First-principles data

- LaAsTe [Pnma]: QSGW with the vertex fundamental gap from vertex-corrected quasiparticle self-consistent GW 0.54 eV, minimum direct band gap from QSGW with vertex corrections 0.58 eV
- Hg₂Ge₂AsP₃ [C2]: QSGW with the vertex fundamental gap from vertex-corrected quasiparticle self-consistent GW 0.51 eV, minimum direct band gap from QSGW with vertex corrections 0.51 eV